Calculated properties

PBE predicts that orthorhombic ThIrGe [Pnma, #62] (compare: mixture) has a volume per atom (PBE) of 20.71 Å3/atom and an energy of formation calculated with the PBE functional of -0.899 eV atom⁻¹.
PBE gives monoclinic ZnAu2RhO4 [P2/m, #10] (compare: mixture) a volume per atom (PBE) of 12.90 Å3/atom and an energy of formation calculated with the PBE functional of -0.653 eV atom⁻¹.
PBE gives rhombohedral TlLuSe2 [R-3m, #166] (compare: mixture) a volume per atom (PBE) of 28.55 Å3/atom and an energy of formation calculated with the PBE functional of -1.331 eV atom⁻¹.
PBE gives RbNdBeO3 [P63/mmc] (compare: mixture) (remark: 4f levels left out) a volume per atom (PBE) of 16.09 Å3/atom and an energy of formation calculated with the PBE functional of -2.523 eV atom⁻¹.
PBE predicts that tetragonal BeCN2 [I-4m2, #119] (compare: structure) has a volume per atom (PBE) of 9.66 Å3/atom and an energy of formation calculated with the PBE functional of -0.427 eV atom⁻¹.
PBE predicts that rhombohedral Rb2HfZr3O9 [R3m, #160] (compare: mixture) has a volume per atom (PBE) of 15.75 Å3/atom and an energy of formation calculated with the PBE functional of -3.020 eV atom⁻¹.
PBE predicts that (PH4)(HF2) [P-421m] (compare: mixture) has a volume per atom (PBE) of 9.95 Å3/atom and an energy of formation calculated with the PBE functional of -0.803 eV atom⁻¹.
PBE predicts that Sr5Sm2O8 [P-3m1] (compare: mixture) (remark: 4f levels left out) has a volume per atom (PBE) of 18.45 Å3/atom and an energy of formation calculated with the PBE functional of -2.875 eV atom⁻¹.
PBE gives orthorhombic SbBO3 [Pna2_1, #33] (compare: mixture) a volume per atom (PBE) of 15.19 Å3/atom and an energy of formation calculated with the PBE functional of -1.811 eV atom⁻¹.
PBE gives hexagonal ScPtSi [P-62m, #189] (compare: structure) a volume per atom (PBE) of 16.43 Å3/atom and an energy of formation calculated with the PBE functional of -1.147 eV atom⁻¹.